Computed values

tetragonal Al4P2AsSb (space group I-4, no. 82) by DFT-r2SCAN -> bulk modulus 77 GPa